First-principles data

DFT-PBE predicts that V2S5 (space group No. 65) (at 0.5 GPa) has a longest S bond length in the first coordination shell of 2.421 Å and a relative volume variation of -0.693 %. DFT-r2SCAN gives Sn2Hf2S7Se (space group No. 8) (+2% uniaxial strain along [001]) a longest S bond length in the first coordination shell of 2.662 Å and a mean ε_trans of -0.468 %. DFT-PBEsol predicts that Zn4Se2STe (space group Pm) (+1.5% biaxial strain in the (010) plane) has a longest S bond length in the first coordination shell of 2.415 Å and a relative change in the (010) interplanar spacing of -1.056 %. rev-vdW-DF2 predicts that Ge4STe3 (space group No. 6) (-1% uniaxial strain along [001]) has a longest S bond length in the first coordination shell of 2.584 Å and a mean ε_trans of 0.043 %. DFT-PBE predicts that α-CdSO4 (+3% biaxial strain in the (100) plane) has a longest S bond length in the first coordination shell of 1.519 Å and a relative change in the (100) interplanar spacing of -2.197 %. DFT-PBEsol gives Mn2SSe (space group No. 12) (+1.6% uniaxial strain along [001]) a longest S bond length in the first coordination shell of 2.563 Å and a mean ε_trans of -0.444 %. PBE+D3(BJ) gives ZrHf3Se3STe4 (space group No. 8) (-0.8% uniaxial strain along [010]) a longest S bond length in the first coordination shell of 2.549 Å and a mean ε_trans of 0.156 %. DFT-r2SCAN gives Zn4S3Se (space group No. 6) (+1.5% uniaxial strain along [001]) a longest S bond length in the first coordination shell of 2.362 Å and a mean ε_trans of -0.411 %. DFT-PBE gives ZrCuKS3 (space group No. 63) (+1% biaxial strain in the (100) plane) a longest S bond length in the first coordination shell of 2.645 Å and a relative change in the (100) interplanar spacing of -0.272 %. rev-vdW-DF2 predicts that orthorhombic GeS (space group Pnma) (+2.4% biaxial strain in the (100) plane) has a longest S bond length in the first coordination shell of 2.488 Å and a relative change in the (100) interplanar spacing of -1.134 %. PBE+D3(BJ) predicts that Mo2WZrS8 (space group No. 25) (-1% uniaxial strain along [100]) has a longest S bond length in the first coordination shell of 2.557 Å and a mean ε_trans of 0.181 %. PBE+D3(BJ) predicts that VSn3S8 (space group P2/m) (-1.5% uniaxial strain along [100]) has a longest S bond length in the first coordination shell of 2.579 Å and a mean ε_trans of 0.516 %. DFT-PBE predicts that La4Se3S2O2 (space group No. 38) (at 0.5 GPa) has a longest S bond length in the first coordination shell of 2.755 Å and a relative volume variation of -1.374 %. PBE+D3(BJ) predicts that HfPtS4 (space group P2/m) (+2% biaxial strain in the (100) plane) has a longest S bond length in the first coordination shell of 2.557 Å and a relative change in the (100) interplanar spacing of -1.797 %. DFT-PBE predicts that NbTaS5 (space group No. 38) (at 3 GPa) has a longest S bond length in the first coordination shell of 2.538 Å and a relative volume variation of -3.881 %. rev-vdW-DF2 predicts that Ga4Tl4SSe7 (space group No. 6) (+2% biaxial strain in the (001) plane) has a longest S bond length in the first coordination shell of 2.629 Å and a relative change in the (001) interplanar spacing of -1.657 %. PBE+D3(BJ) gives Ti2Sn3S10 (space group C2/m) (+2.25% uniaxial strain along [010]) a longest S bond length in the first coordination shell of 2.617 Å and a mean ε_trans of -0.606 %. PBE+D3(BJ) gives Mo4SSe7 (space group Cm) (+0.8% uniaxial strain along [010]) a longest S bond length in the first coordination shell of 2.414 Å and a mean ε_trans of -0.151 %. DFT-PBEsol gives Ni3Rb2S4 (space group No. 69) (-0.75% uniaxial strain along [010]) a longest S bond length in the first coordination shell of 2.187 Å and a mean ε_trans of 0.273 %. DFT-PBE predicts that orthorhombic FeS2 (-1% biaxial strain in the (001) plane) has a longest S bond length in the first coordination shell of 2.243 Å and a relative change in the (001) interplanar spacing of 0.507 %. PBE+D3(BJ) gives ReWS2Se2 (space group No. 6) (+1.5% biaxial strain in the (001) plane) a longest S bond length in the first coordination shell of 2.443 Å and a relative change in the (001) interplanar spacing of -0.977 %. DFT-PBE predicts that RhSr2O2S2 (space group No. 44) has a longest S bond length in the first coordination shell of 2.603 Å. rev-vdW-DF2 predicts that Ge2SSe (space group No. 31) (-0.5% uniaxial strain along [100]) has a longest S bond length in the first coordination shell of 2.491 Å and a mean ε_trans of 0.274 %. DFT-r2SCAN gives Zn3CdS2Te2 (space group No. 35) a longest S bond length in the first coordination shell of 2.569 Å.